amorphous Ga-Zn mixed oxide with a molar Ga-to-Zn ratio of 1:5, O atom (of a hydroxyl; neighbours Zn at 2.01 Å (which has 4 O), Zn at 2.09 Å (4 O), Zn at 2.18 Å (4 O); H at 0.969 Å; 0.97 Å from the defect) at interstitial H (charge +1; as a hydroxyl; nearest metals Zn at 2.6 Å, Zn at 2.7 Å, Zn at 2.8 Å, Zn at 3.0 Å and Zn at 3.0 Å)
functional: r²SCAN
remark: not checked against measurements; a learned potential made the glass; includes a lasting rearrangement of the glass; without the cell's charged background, about 0.2 eV higher per unit of positive charge; with the core hole its sign may differ
initial-state O 1s binding-energy shift (relative to its element's mean in the defect-free film): 0.93 eV
initial-state O 1s binding-energy shift (relative to the same atom without the defect): 0.97 eV

gas-phase reaction AlH2(nPr) → AlH3 + propene
functional: transition-state theory on ωB97M(2)//PBE0-D3(BJ)
remark: not checked against measurements; the saddle lies below the separated products
log10 of the high-pressure rate constant in s⁻¹ (200 °C): -0.1
log10 of the high-pressure rate constant in s⁻¹ (300 °C): 2.2
log10 of the high-pressure rate constant in s⁻¹ (400 °C): 3.8

As1 Si1 Ta1 in P4/nmm, #129, r2SCAN-optimized geometry
functional: PBEsol + Boltzmann transport with a constant mean free path
remark: not checked against measurements
transverse orbital magnetoresistance Δρ/ρ (averaged over three axes, with field times mean free path at 100 T nm): 4.5 %
transverse orbital magnetoresistance Δρ/ρ (averaged over three axes, with field times mean free path at 1000 T nm): 110 %
longitudinal orbital magnetoresistance Δρ/ρ (averaged over three axes, with field times mean free path at 100 T nm): 1.9 %
longitudinal orbital magnetoresistance Δρ/ρ (averaged over three axes, with field times mean free path at 1000 T nm): 26 %

1,2,4-triazole adsorbed on amorphous SiO2 with 2.1 OSiMe3 and 2.1 OH per nm², coverage 0.69 × 10¹⁴ cm⁻², molecular state
functional: ωB97M-V//r²SCAN+rVV10
remark: not checked against measurements; distant slab atoms move, so it may depend on the cell's size; one small patch, and a learned potential made the glass; the surface is metastable, as it has a lower form
adsorption energy (negative if bound): -0.84 eV

gaseous InMe2(hfac), name: (hexafluoroacetylacetonato)dimethylindium
functional: ωB97M-V without VV10//ωB97X-D3(BJ)
dipole moment: 2.25 D

Ca-doped polar orthorhombic Hf0.5Zr0.5O2 (Pca2₁) with Ca on 3.12% of cation sites and charge-compensating vacancies on 1.56% of O sites, (111) thin film, 0% epitaxial strain, one Zr16Hf15CaO63 SQS supercell, lowest unconstrained path found for ferroelectric switching of 32 f.u.
functional: PBEsol
remark: not checked against measurements
switching barrier: 42.3 meV per formula unit

reaction 5 Al(C2H5)3(g) + TiCl4(g) → TiAl(s) + 4 Al(C2H5)2Cl(g) + 7/2 C2H4(g) + 7/2 C2H6(g)
functional: RPBE//rev-vdW-DF2
remark: this method missed its lab check, putting depositions too far uphill
electronic reaction energy: -1.00 eV
reaction free energy with each gas at 1 bar (200 °C): -4.22 eV
reaction free energy with each gas at 1 bar (300 °C): -4.87 eV
reaction free energy with each gas at 1 bar (400 °C): -5.49 eV

N_O defect in a-Ga-Zn-O (Ga/Zn = 5/1), at the oxygen site whose three bonds to gallium measured 1.85, 1.85 and 1.89 Å before defect formation
functional: HSE06 (relaxed in HSE06)
remark: a learned potential made the glass; not checked against measurements, and a related check on crystals missed; the RPA puts such levels lower in energy; one site in one model
transition level below conduction band (+1/-1): 1.26 eV

hydroxylated (-111) surface of monoclinic HfO2 with 2.3 terminal and 2.3 bridging OH groups per nm², surface O atom (bonded to 3 Hf, and to Hf of the adsorbate; 1.3 Å below the adsorbate-free surface's top heavy atom) beside intact adsorbed Hf(OMe)4, 0.76 nm⁻² coverage
functional: r²SCAN ΔSCF on r²SCAN+rVV10 geometries
remark: its lab check passed, but had no case like this; a bond of the surface opens
core-level O 1s binding energy (from the vacuum level of the adsorbate-free surface, calibrated to one measured line): 535.34 eV
core-level O 1s binding-energy shift (relative to the substrate's own line): 0.14 eV
initial-state part of the O 1s shift (relative to the substrate's own line): 0.01 eV
final-state (screening) part of the O 1s shift (relative to the substrate's own line): 0.13 eV

free-standing (110) slab of tetragonal (P42/nmc) ZrO2 with 6 cation layers, 3.6 × 3.6 × 5.2 Å cell setting, 1×2 lateral supercell, adsorbate-free, no symmetry breaking allowed
functional: r²SCAN+rVV10
remark: not checked against measurements; keeps its phase only while its symmetry is held
mean bond length of O bound to 2 cations (at the surface): 1.99 Å
mean Bader charge of O bound to 2 cations (at the surface): -1.23 e
mean bond length of O bound to 4 cations (at the surface): 2.27 Å
mean Bader charge of O bound to 4 cations (at the surface): -1.38 e

tetragonal (P42/nmc) Hf0.5Zr0.5O2 with Yb on 12.5% of the cation sites and compensating vacancies on 3.12% of the O sites, stress-free, one quasi-random Hf14Zr14Yb4O62 cell
functional: r²SCAN+rVV10
remark: the tetragonal cell is distorted, and is tetragonal only on average
density: 8.487 g/cm³
effective polar phonon frequency: 245 cm-1

Al(CH3)Cl2* dissociation into AlCl2* and CH3* on Rh(211)
functional: RPBE//rev-vdW-DF2
activation barrier from the adsorbed reactant: 0.06 eV
energy of the transition state relative to the gas-phase reactant: -1.29 eV

OH-terminated amorphous Al2O3 (7.2 OH nm⁻²), MoO2Cl2 adsorbed on a full inhibitor layer of CF3C2H4SH (bound by CF3C2H4SH + OH* → C3H4SF3* + H2O; 2.7 per nm²), A = 1.11 nm², P = 10 Pa
functional: transition-state theory on ωB97M-V//r²SCAN+rVV10
remark: not checked against measurements; one patch of a glass that a learned potential made; the slab has a lower form; with estimated vibrations
log10 of the equilibrium fractional coverage by the intact molecule, ignoring reactions (400 °C): -4.1

CO/GaAs(110) adsorption system with a bare substrate, coverage 0.74 × 10¹⁴ cm⁻², molecular state
functional: r²SCAN+rVV10
net Bader charge on the adsorbate: -0.05 e
vacuum level shift on adsorption: -0.16 eV

(0001)-oriented GaN with OH (θ = 0.75) and H2O (θ = 0.25) preadsorbed on separate top Ga atoms, plus HCl adsorbed at an areal density of 1.0 × 10¹⁴ cm⁻², reaction HCl(g) → HCl(surface, split or whole), in-plane supercell area: 1.05 nm2
functional: r²SCAN+rVV10
remark: not checked against measurements; the polar slab has an unscreened field; the starting surface has a lower form
mean reaction energy (from zero up to this coverage): -1.46 eV

amorphous Ga-Zn mixed oxide with a molar Ga-to-Zn ratio of 1:1, Ga atom (with a share of the trapped electrons; neighbours O at 1.82, 1.92 and 1.96 Å; nearest metal Zn at 2.43 Å; 1.38 Å from the defect) at an O vacancy (charge 0; the missing O was bonded to 2 Ga and 1 Zn; nearest metals Ga at 1.4 Å, Zn at 1.8 Å, Ga at 2.1 Å, Ga at 3.3 Å and Zn at 3.3 Å)
functional: r²SCAN
remark: a learned potential made the glass
gain of s electrons in the atom's sphere (relative to the same atom without the defect): 0.10

Si(111), with one H on each top Si atom, etch step (*Si)GeHF2 + HF(g) + H2O(g) → *SiH + GeHF3(g) + H2O(g) (HF breaking the last Ge-Si back bond, with H2O as the proton's relay), 1.15 nm² cell
functional: transition-state theory on RPBE//r²SCAN+rVV10
remark: r2SCAN+rVV10 missed its lab check on barriers
log10 of the rate constant of crossing the barrier in s⁻¹ (from the adsorbed state, 25 °C): -21.5

bare Ru(0001), reaction HfCp2Cl2 → Hf(C5H5)2Cl* + Cl* (HfCp2Cl2 = dichlorobis(cyclopentadienyl)hafnium) at a full inhibitor layer of (dimethylamino)trimethylsilane (bound by SiMe3(NMe2) → SiC5H14N* + ½ H2; 1.9 per nm²), 1.57 nm² cell
functional: r²SCAN+rVV10
remark: not checked against measurements; an unconfirmed saddle; the inhibitors move aside, over an unknown barrier
transition-state energy (relative to the separated reactants): 0.03 eV
activation barrier (from the adsorbed state): 0.60 eV
shift of the transition-state energy by the inhibitor (inhibited less uninhibited surface, each at its best site): 2.28 eV

amorphous InGaZnO4 with a surface OH concentration of 6.9 per nm², reaction O-Ti(OiPr)3* + H2O → O-Ti(OH)(OiPr)2* + iPrOH (co-reactant's ligand exchange; following O-H* + Ti(OiPr)4 → O-Ti(OiPr)3* + iPrOH; the grafted Ti is bonded to one O and one OH of the surface), 1.16 nm² simulation cell
functional: RPBE//r²SCAN+rVV10
remark: not checked against measurements; one patch of a glass that a learned potential made
adsorption energy before reaction (negative if bound): -0.58 eV
reaction energy (from the separated reactants to the separated products): -0.62 eV
reaction energy (from the separated reactants to the separated products, at the best site found): -0.44 eV
reaction energy (from the separated reactants to the adsorbed products, before desorption): -0.59 eV
desorption energy of the gaseous product: -0.03 eV

isolated system of one neutral palladium atom and one neutral osmium atom, putative electronic ground state
functional: scalar-relativistic r²SCAN
highest occupied orbital energy (1.5 Å apart): -4.09 eV
highest occupied orbital energy (1.6 Å apart): -4.57 eV
highest occupied orbital energy (1.8 Å apart): -4.55 eV
highest occupied orbital energy (2 Å apart): -4.15 eV
highest occupied orbital energy (2.2 Å apart): -4.15 eV

4H-SiC(000-1) covered with H, reaction SiH2(g) + H* → SiH3* (insertion in a surface bond) at a surface C atom, 0.98 nm² simulation cell
functional: HSE06-D3(BJ)//r²SCAN+rVV10
remark: not checked against measurements
activation barrier (from the adsorbed state): 0.53 eV
reverse barrier: 3.02 eV

gas-phase reaction Si(OMe)3(OSiH3) → Si(OMe)2(OSiH3) + OMe
functional: a collision-limit estimate on ωB97M-V//PBE0-D3(BJ)
remark: not checked against measurements
log10 of an upper bound on the high-pressure rate constant in s⁻¹ (200 °C): -37.8
log10 of an upper bound on the high-pressure rate constant in s⁻¹ (300 °C): -27.8
log10 of an upper bound on the high-pressure rate constant in s⁻¹ (400 °C): -20.7

gaseous gallium triiodide (GaI3), Ga atom (bonded to 3 I), isolated molecule
functional: r²SCAN ΔSCF on r²SCAN+rVV10 geometries
remark: its lab check passed, but lacked some of these elements
core-level Ga 2p3/2 binding-energy shift (relative to Ga bonded to 3 C in gaseous GaMe3): 2.01 eV
initial-state part of the Ga 2p3/2 shift (relative to Ga bonded to 3 C in gaseous GaMe3): 2.67 eV
final-state (screening) part of the Ga 2p3/2 shift (relative to Ga bonded to 3 C in gaseous GaMe3): -0.66 eV

the gas-phase reaction BCl(OiPr)2 → BCl(OiPr) + OiPr
functional: PBE0-D3(BJ)
B-O distance to the leaving ligand in the reactant: 1.349 Å
total Wiberg-Mayer bond order to the leaving ligand: 1.13
relaxed force constant of the bond that breaks: 633 N/m
Bader charge on the leaving ligand in the reactant: -0.78 e
electronic dissociation energy to unrelaxed fragments: 570 kJ/mol

lone Ir adatom on an Pd-doped Ir(111) surface (1/4 of top-layer sites substituted)
functional: transition-state theory on RPBE with r²SCAN+rVV10's prefactor
remark: not checked against measurements; the added element's arrangement is assumed
rate per path of hopping in the easiest direction (25 °C): 1.4e-09 s⁻¹
rate per path of hopping in the easiest direction (100 °C): 2.8e-05 s⁻¹
rate per path of hopping in the easiest direction (250 °C): 2.2 s⁻¹
rate per path of hopping in the easiest direction (400 °C): 1100 s⁻¹

gaseous CH3F, name: fluoromethane
functional: B2GP-PLYP-D3(BJ)//ωB97X-D3(BJ)
vertical ionization energy: 13.33 eV
adiabatic ionization energy: 12.37 eV

Sb(OH)4(H2O)2⁺ (aq), six-coordinate, distorted octahedral, singlet spin state
functional: ωB97M-V/SMD//B3LYP-D4 with no outer waters
HOMO energy: -11.844 eV
LUMO energy (may be a diffuse state): -0.411 eV
continuum solvation energy: -392.1 kJ/mol
dipole moment (about the center of mass): 11.77 D

V_S–Cl_S vacancy–substitution complex, coplanar, in isolated monolayer 2H-WS2
functional: HSE06
remark: a lower bound, as the guest's own compounds aren't counted; not checked against measurements
formation energy when neutral (W-rich, with Cl from Cl2 gas): 1.59 eV
formation energy when neutral (S-rich, with Cl from Cl2 gas): 4.33 eV

InAs in F-43m, Frank partial of interstitial type, Burgers vector 1/3⟨111⟩, line along ⟨110⟩, fault plane (111), lowest core structure found, dipole array with cores 22 Å apart
functional: r²SCAN
remark: not checked against measurements; the cell has little or no gap, so it may not be converged
smallest bond angle (at the As core): 75 degrees
largest bond angle (at the As core): 144 degrees

the gas-phase dissociative electron attachment e⁻ + CoOCl → CoO + Cl⁻
functional: CCSD(T)//ωB97X-D3(BJ)
remark: not checked against measurements; some of this molecule's thresholds have a large triples correction
thermochemical threshold energy at 0 K: 0.51 eV

amorphous In-Ga-Zn-O (In:Ga:Zn = 1:1:2), O atom (neighbours Ga at 1.83 Å (which has 4 O), Zn at 1.87 Å (4 O), Zn at 1.93 Å (4 O)), quenched sample no. 4, free of defects, convolved with a 1 eV broadening function, energies calibrated on the observed peak of ZnO
functional: r²SCAN with a full core hole
remark: such values missed their lab check; a learned potential made the glass
onset of the O K-edge absorption (where the cross-section reaches 0.25 Mb): 532.25 eV
centroid of the O K-edge absorption (over 528 to 548 eV): 538.52 eV
peak energy of the O K-edge absorption (1st of 2 peaks): 535.5 eV
peak energy of the O K-edge absorption (2nd of 2 peaks): 539.8 eV

zinc blende Zn0.67Mg0.33O doped with 16.7% Be on the cation sites, unstressed, disorder represented by a single Zn24Mg16Be8O48 quasirandom cell
functional: r²SCAN+rVV10
volume per cation site: 21.51 Å³